Simulation summary

Calculations on a neutral selenium self-interstitial in Sc₄As₃Se (Pm3̄m) (pure-element reservoirs, 32-atom supercell) with r2SCAN meta-GGA yield a formation enthalpy of 3.95 eV.
With PET-OMAD-S (machine-learned potential), we obtain for a neutral vacant nitrogen site in TiMoCN (P3) (pure-element reservoirs, 36-atom supercell) a formation enthalpy of 2.04 eV.